Computed values

Bi7Ta3O18 (C2/m, #12)
functional: r2SCAN meta-GGA
bulk modulus under hydrostatic loading: 70.9 GPa

Ta3NbGe2C2 (P3m1, #156)
functional: r2SCAN meta-GGA
spectral reflectance R(λ) at 450 nm: 49 %
spectral reflectance R(λ) at 550 nm: 50 %
spectral reflectance R(λ) at 633 nm: 54 %
spectral reflectance R(λ) at 650 nm: 55 %

CaCeBr6 (C2/m, #12)
functional: r²SCAN+rVV10
first-neighbor distance r(Ce–Br): 2.77 Å
first-neighbor distance r(Ca–Br): 2.88 Å

BiCuO2 (P63/mmc)
functional: r²SCAN + spin-orbit coupling
band gap Eg including spin-orbit coupling (r2SCAN): 0.24 eV

ScMgZr2 (P4mm, #99)
functional: r2SCAN meta-GGA
atomic volume: 23.3 Å3/atom

LaAgIn (P-62m, #189)
functional: r2SCAN meta-GGA
indium 5s occupation number per atom: 1.2
DOS-weighted average of E − EF over occupied In 5s states: -5.54 eV
indium 5p occupation number per atom: 2.3
DOS-weighted average of E − EF over occupied In 5p states: -2.02 eV

Cu2MgTiS4 (I-42m, #121)
functional: r2SCAN meta-GGA
electron effective mass mn* (density of states): 1.0 mₑ
effective density of states in the conduction band at 300 K: 2.6e+19 cm^-3
energy difference between the first and second conduction bands: 0.29 eV
hole eff. mass: 1.9 mₑ
hole DOS mass mdh: 3.0 mₑ
300 K effective density of valence-band states NV: 1.3e+20 cm^-3

Au2GaSn8 (C2/m, #12)
functional: r2SCAN meta-GGA
ε2^inter(0.5 eV): 164
ε2^inter(0.75 eV): 115
ε2^inter(1 eV): 83
ε2^inter(1.25 eV): 61
ε2^inter(1.5 eV): 38
ε2^inter(2 eV): 19